First-principles data

When the vacancy-magnesium pair (V_O–Mg_Si) in quartz (silicon(IV) oxide) (P3_221) (net magnetization 1 μB (q = +1), 0 μB (q = 0)) is calculated with HSE06 + one-dimensional multiphonon theory (remark: the carrier moves to other atoms on the way, and a lower barrier may exist; such values missed their lab check badly, and real capture can be far faster), the direct non-radiative multiphonon capture cross-section for holes at room temperature, defect initially in charge state 0 is 2.4e-17 cm², the direct non-radiative multiphonon capture cross-section for holes at 150 K, defect initially in charge state 0 is 2.4e-17 cm², the direct non-radiative multiphonon capture cross-section for holes at 450 K, defect initially in charge state 0 is 2.7e-17 cm², the hole trapping coefficient at room temperature via direct multiphonon emission, trap charge state 0 prior to capture is 1.4e-10 cm³/s and the activation energy of the hole capture cross section near 300 K for charge state 0 is 0.01 eV.
When the dissociation step *Ir(CH2CHCH2)(CO) → *Ir(CO) + *CH2CHCH2 on the (100) facet of Ir is calculated with rev-vdW-DF2, the Ir-C separation at the saddle point for the dissociating bond is 3.20 Å, the absolute value of the transition-state imaginary frequency, frozen slab is 168 cm⁻¹, the q_ads(TS), net Bader charge is -0.20 e and the zero-point energy contribution to the forward activation barrier is -0.02 eV.
We ran HSE06 on the manganese-arsenic pair (Mn_Ga–As_N) in wurtzite gallium mononitride (charge +1, spin 3/2, about Cs symmetry, nucleus: Ga with 4 N at 1.92 to 1.98 Å, 2.88 Å from the atom with the most spin) and found that its CQ(⁶⁹Ga) is 16.9 MHz, its ηQ is 0.67, its Voronoi spin population of the atom is 0.003 electrons, its integrated s spin density inside the atomic PAW sphere is 0.003 electrons and its local p-channel spin population (PAW-sphere projection) is 0.001 electrons.
We ran HSE06 on r2SCAN+rVV10 geometries on polar orthorhombic (Pca21) Hf0.5Zr0.5O2 with Y on 9.38% of the cation sites and V on 9.38% of the cation sites (no applied stress, one quasirandom Hf13Zr13Y3V3O64 supercell, single-domain homogeneous reversal, Pbcm-mediated, O crossing from one side of the cation planes to the other) (remark: not checked against measurements; the polar phase is strongly distorted) and found that its ferroelectric switching barrier is 150.2 meV per formula unit.
When SiH2CH3/CoSi(100) (Co/Si termination, acac precoverage 2.6 × 10¹⁴ cm⁻²) (1.56 nm² cell, acac: acetylacetonate) is calculated with optB88-vdW//rev-vdW-DF2 (remark: the same calculation in rev-vdW-DF2 missed its lab check on clean surfaces; the clean surface's cell may differ in width), the change in adsorption energy relative to the clean surface (positive = weaker binding) is 1.05 eV.
When the recoil ejection of O from the surface of bare bixbyite Y2O3(111) (outermost surface O, 3-fold coordinated to Y, kicked straight out along the normal, lateral cell area 1.94 nm², 0 K) is calculated with HSE06 on r2SCAN geometries (remark: not checked against measurements), the vertical dissociation energy for removing a neutral oxygen atom at fixed geometry is 9.27 eV.
When a Cl atom (in Cl2Zr; bonded to Zr) of reacted ZrCl4 (split into Cl2Zr (on N and Si) and 2 × Cl (on Si)) on bare (10-10) face of beta-Si3N4 (surface coverage 0.76 nm⁻²) is calculated with r2SCAN on r2SCAN+rVV10 geometries (remark: other products may be lower), the Q_Bader of Cl (ground state) is -0.61 e, the Bader charge of Cl with the core hole (hole charge included) is 0.09 e and the extra electrons in the adsorbate's Bader volumes with the core hole relative to the ground state (overestimate of charge transfer) is 0.36.
When cobalt on the Ni sublattice at the Σ3 (111)[1-10] symmetric tilt grain boundary in NiAl with the CsCl structure (boundary loaded with 1.76 solute atoms per nm²) is calculated with r²SCAN (remark: the functionals differ on the solute's moment), the magnetic moment of the Co solute is 0.95 μ_B.
We ran a collision-limit estimate on r2SCAN-D4//PBE0-D3(BJ) on the gas-phase reaction AlMeCl2(SMe2) → AlMeCl2 + Me2S (remark: not checked against measurements) and found that its upper-limit estimate of log10(k∞ / s⁻¹) at T = 200 °C is 6.9, its upper-limit estimate of log10(k∞ / s⁻¹) at T = 300 °C is 8.9 and its upper-limit estimate of log10(k∞ / s⁻¹) at T = 400 °C is 10.3.
We ran r²SCAN on Ca on Ga's site next to Ti on Ga's site in β-Ga2O3 (C2/m) (charge 0, on the Ga site with 6 O at 1.94 to 2.07 Å, atom: O with 1 Ti at 1.81 Å, 1 Ga at 1.85 Å and 1 Ca at 2.26 Å, 1.8 Å from the defect) and found that its QTAIM atomic charge of O in the ground state is -1.21 e and its shift in the QTAIM atomic charge of O from its value in the defect-free crystal is 0.09 e.
We ran HSE06 on the vacancy-gallium pair (V_O–Ga_Hf) in HfZrO4 (hafnium zirconate) (Pc) (polar orthorhombic phase, Hf and Zr in alternate (001) planes, charge +2, spin 1/2, on the O site with 2 Hf and 1 Zr at a mean 2.11 Å, about C1 symmetry, nucleus: O with 1 Ga at 1.93 Å and 2 Zr at 2.12 to 2.25 Å, 2.64 Å from the atom with the most spin) and found that its ¹⁷O principal hyperfine coupling constant (smallest in magnitude) is -0.14 MHz, its intermediate-magnitude principal value of the ¹⁷O hyperfine tensor is -0.63 MHz, its ¹⁷O principal hyperfine coupling constant (largest in magnitude) is -21.6 MHz and its core spin-polarisation contribution to A_iso(¹⁷O) is 5.66 MHz.
We ran optB88-vdW//rev-vdW-DF2 on the reaction MoCp(CO)2(NO)(g) + 29/10 CH3OH(g) → Mo(s) + 4/5 CpH(g) + 59/10 HCHO(g) + 1/2 N2(g) (remark: this method missed its lab check, putting depositions too far uphill) and found that its reaction energy (electronic) is 4.15 eV, its Gibbs free energy of reaction at 200 °C and 1 bar partial pressure of each gas is 1.31 eV, its Gibbs free energy of reaction at 300 °C and 1 bar partial pressure of each gas is 0.83 eV and its Gibbs free energy of reaction at 400 °C and 1 bar partial pressure of each gas is 0.35 eV.
We ran B3LYP-D4/C-PCM with no outer waters on [ScF3(OH)(H2O)2]⁻ in aqueous solution (S = 0 state in a distorted octahedral environment) and found that its smallest bond length between Sc and F is 1.963 Å, its maximum Sc–F bond length is 1.993 Å, its Sc–O(hydroxo) bond length is 2.013 Å, its shortest Sc–Ow bond distance is 2.319 Å and its maximum Sc–O(water) bond length is 2.341 Å.
When gaseous La(NEtMe)2(OH) (name: bis(ethylmethylamido)(hydroxo)lanthanum) is calculated with ωB97M-V without VV10//ωB97X-D3(BJ), the permanent dipole moment is 2.02 D.
When the reaction O-SiH2(NEt2)* + H2O → O-SiH2(OH)* + HNEt2 (co-reactant's ligand exchange; following O-H* + SiH2(NEt2)2 → O-SiH2(NEt2)* + HNEt2; the grafted Si is bonded to one O of the surface) on hydroxylated Al2O3(0001) of the α phase, with 15.3 bridging OH groups per nm² (1.37 nm² supercell) is calculated with r2SCAN+rVV10, the position of the slab's highest filled level on the vacuum scale prior to the reaction step is -5.29 eV, the slab LUMO energy relative to vacuum before the reaction step is -0.65 eV and the change in the slab's outward dipole per supercell on going from the initial surface to the saddle point is -0.14 e Å.
We ran r²SCAN on a Zn atom (with a share of the trapped electrons; neighbours O at 1.89, 2.03 and 2.28 Å; nearest metal Zn at 2.47 Å; 3.88 Å from the defect) at interstitial H (charge -1; as a hydroxyl; nearest metals Zn at 2.4 Å, Zn at 2.4 Å, Zn at 2.7 Å, Zn at 2.9 Å and Ga at 3.3 Å) in amorphous Ga-Zn mixed oxide with a molar Ga-to-Zn ratio of 1:2 (remark: such values missed their lab check; a learned potential made the glass; metals trap two of the electrons, and in HSE06 such forms are almost never as stable as charge +1; includes a lasting rearrangement of the glass) and found that its ⁶⁷Zn NMR quadrupolar coupling parameter C_Q is 32.9 MHz and its asymmetry parameter η of the electric field gradient tensor is 0.60.
We ran binary-encounter-Bethe (BEB) theory on G0W0 levels//ωB97X-D3(BJ) on gaseous GaEtCl (name: chloro(ethyl)gallium) (remark: not checked against measurements) and found that its electron-impact ionization rate constant (Maxwellian EEDF, Te = 2 eV) is 4.7e-16 m³/s, its electron-impact ionization rate constant (Maxwellian EEDF, Te = 3 eV) is 3.3e-15 m³/s, its electron-impact ionization rate constant (Maxwellian EEDF, Te = 5 eV) is 2e-14 m³/s and its electron-impact ionization rate constant (Maxwellian EEDF, Te = 10 eV) is 9.7e-14 m³/s.
We ran LAK on r2SCAN geometries on an O atom (bonded to 2 In and 1 Zn; 3.58 Å from the defect) at an O vacancy (charge +2; the missing O was bonded to 1 In, 1 Ga and 1 Zn; nearest metals Ga at 1.9 Å, Zn at 2.1 Å, In at 3.0 Å, In at 3.1 Å and In at 3.4 Å) in In-Ga-Zn oxide (amorphous, 1:2:1 metal atomic ratio) (remark: such values missed their lab check; a learned potential made the glass; the structure isn't a minimum in HSE06; includes a lasting rearrangement of the glass) and found that its ¹⁷O quadrupolar coupling constant C_Q is 5.34 MHz.
When Si on Hf's site near the interface of amorphous HfO2 on amorphous In3GaZn2O8 (0.2 Å into the amorphous In3GaZn2O8 from interface 1, at a site bonded to 6 O) is calculated with HSE06 (remark: one site in one model; includes a wider rearrangement of the stack; involves a charge at which the stack's own anions bond to each other; not converged with the cell's size; this method missed its lab check), the effective electron correlation energy, U_eff, of the defect in charge state +1 is -1.13 eV.
We ran HSE06 on the yttrium-boron pair (Y_Al–B_Al) in wurtzite aluminium nitride (P6_3mc) (charge +1, spin 1/2, about Cs symmetry, nucleus: B with 3 N at 1.46 to 1.53 Å, part of the defect, 2.82 Å from the atom with the most spin) and found that its ¹¹B quadrupolar coupling constant CQ is 3.57 MHz, its ηQ is 0.12, its Voronoi spin population of the atom is 0.000 electrons and its local p-channel spin population (PAW-sphere projection) is -0.004 electrons.
When an O atom (bonded to 4 In; 2.51 Å from the defect) at interstitial H (charge +1; as a hydroxyl; nearest metals In at 2.6 Å, In at 2.6 Å, In at 2.6 Å, In at 2.8 Å and Zn at 2.8 Å) in amorphous In-Zn mixed oxide with a molar In-to-Zn ratio of 5:1 is calculated with r²SCAN (remark: not checked against measurements; a learned potential made the glass; includes a lasting rearrangement of the glass; without the cell's charged background, about 0.2 eV higher per unit of positive charge; with the core hole its sign may differ), the O 1s BE shift (initial state only) vs. mean O BE of the defect-free film is 0.13 eV and the ΔEB(O 1s, initial state) with respect to the same site in the defect-free cell is -0.02 eV.
When the band of the rock of SnH2 bonded to Ge (mixed with the torsion of SnH2 bonded to Ge; one mode per cell) at the reacting site after the step SnH4(g) → SnH3* + H* (at neighbouring atoms of two dimers in one row (bare Si and bare Ge)) on pristine Si(001)(2×1) (cell area 2.4 nm²) is calculated with PBEsol (remark: not checked against measurements; the product may have lower forms), the IR intensity per cell with the field normal to the surface is 0.0 km/mol.
When interstitial H in amorphous InGaZnO4 of low density (5.53 g/cm³) (168-atom sample no. 4, Fermi level at the conduction band minimum, against ½H2) is calculated with HISS (remark: a learned potential made the glass; the activation energy is too high, to judge by measurements; corrected for the glass's own relaxation), the E_form,min + E_mig (long-range), charge +1 is 0.86 eV.
When BF3 on the wurtzite ZnO (10-10) surface, bare (intact molecule, surface coverage 0.75 nm^-2) is calculated with HSE06-D3//r2SCAN+rVV10 (remark: not checked against measurements), the ΔE_ads (negative means binding) is -1.85 eV.